Calculated properties

H5NF2 (Imm2) was studied in PET-MAD-S 1.6+D3(BJ) (machine-learned potential), where its lowest optical phonon at the zone centre (negative if imaginary) equals 97.94 cm⁻¹.
Ga2Te2S3 (C2/m) was studied in r2SCAN+rVV10, where its volume equals 25.7 Å³ per atom.
InAgSe2 (R-3m) (+1.5% [1-100] uniaxial strain) was studied in r2SCAN, where its mean transverse strain equals -0.171 %.
Within HSEsol, SrO2 (Cmcm) is found to have a calculated smallest direct gap of 4.725 eV.
Hg3Pt2Sr (P6/mmm) (+2.25% shear deformation between [0001] and [11-20]) was studied in BLYP, where its density of states within about 0.2 eV of the Fermi level equals 0.411 states/eV per atom, its energy relative to the unstrained cell equals 0.747 meV/atom and its shear stress equals 0.401 GPa.
Within r2SCAN, MgGeN2 (R-3m) ((10-10) in-plane biaxial strain of -1.5%) is found to have a volume of 9.2 Å³ per atom.
CuPdTiHf (P4mm) was studied in optB88-vdW (remark: doubtful: it includes the strain energy of another functional's geometry), where its energy of formation equals -0.40 eV per atom.
Within r2SCAN, Y2SbO2 (I4/mmm) is found to have an energy of formation of -2.99 eV per atom.
ScNaGeO4 (I-4) was studied in SCAN+rVV10, where its calculated smallest direct gap equals 4.479 eV.
Al7Ba2Si (P-4m2) was studied in PET-OMat-S (machine-learned potential) (remark: without LO-TO splitting), where its top optical phonon equals 333 cm⁻¹.
Within SevenNet-l3i5+D3(BJ) (machine-learned potential), BS (Fmm2) is found to have an energy of formation of -0.53 eV per atom.
Within PBEsol, LiNaTe (F-43m) is found to have a static permittivity of 8.6.
Within r2SCAN, WNi3Pd (Cm) is found to have a density of 12.61 g/cm³, a mean distance to the nearest neighbour of 2.525 Å, a lattice constant a of 8.142 Å, a lattice constant b of 3.587 Å, a lattice constant c of 5.817 Å and a β of the conventional cell of 133.7 °.
Within PBEsol, Zr3Cu4Si2 (P-62m) (on the lattice of Zr3Cu4Ge2) (remark: doubtful) is found to have a resistivity at 300 K of 87.3 μΩ cm.
Co2CaSiGe (I4mm) was studied in LAK, where its density of states within about 0.2 eV of the Fermi level equals 0.334 states/eV per atom.
SnTe (R-3m) (+1.5% biaxial strain in the (0001) plane) was studied in r2SCAN+rVV10, where its lowest optical phonon at the zone centre (negative if imaginary) equals 50.63 cm⁻¹.